Simulation summary

[r2SCAN+U] LaCr(AsO₄)₂ [P3̄m1]: magnitude of the Cr quadrupole coupling constant = 3.60 MHz, position of the highest-frequency peak in the chromium NQR spectrum = 1.80 MHz, arsenic electric field gradient (V_zz) = -5.00 ×10²¹ V/m², asymmetry parameter η of the As EFG tensor = 0.00, magnitude of the As quadrupole coupling constant = 37.6 MHz, position of the highest-frequency peak in the arsenic NQR spectrum = 18.8 MHz
[r2SCAN+rVV10] Sr₄PdBi₂Sb₂ [C2/m]: magnitude of the Pd quadrupole coupling constant = 329 MHz, position of the highest-frequency peak in the palladium NQR spectrum = 97.2 MHz, bismuth electric field gradient (V_zz) = -105 ×10²¹ V/m², asymmetry parameter η of the Bi EFG tensor = 0.08, magnitude of the Bi quadrupole coupling constant = 1070 MHz, position of the highest-frequency peak in the bismuth NQR spectrum = 178 MHz
[r2SCAN meta-GGA] ZrCuIn [P6̄2m]: magnitude of the In quadrupole coupling constant = 105 MHz, position of the highest-frequency peak in the indium NQR spectrum = 16.2 MHz
[r2SCAN+U] Sr2CoRuO6 [C2/m]: magnitude of the Co quadrupole coupling constant = 121 MHz, position of the highest-frequency peak in the cobalt NQR spectrum = 26.0 MHz, ruthenium electric field gradient (V_zz) = 4.90 ×10²¹ V/m², asymmetry parameter η of the Ru EFG tensor = 0.30, magnitude of the Ru quadrupole coupling constant = 54.5 MHz, position of the highest-frequency peak in the ruthenium NQR spectrum = 16.1 MHz
[r2SCAN meta-GGA] Sr3GaRhO6 [R-3c]: magnitude of the O quadrupole coupling constant = 3.97 MHz, position of the highest-frequency peak in the oxygen NQR spectrum = 1.09 MHz
[r2SCAN meta-GGA] Au₅GaBi [P4/mmm]: magnitude of the Bi quadrupole coupling constant = 235 MHz, position of the highest-frequency peak in the bismuth NQR spectrum = 39.2 MHz
[r2SCAN meta-GGA] La2Ir4ZnGe3 [P-4m2]: magnitude of the Zn quadrupole coupling constant = 3.43 MHz, position of the highest-frequency peak in the zinc NQR spectrum = 1.03 MHz
[r2SCAN meta-GGA] ZrNb₂Al [Cmcm]: magnitude of the Al quadrupole coupling constant = 5.72 MHz, position of the highest-frequency peak in the aluminum NQR spectrum = 1.67 MHz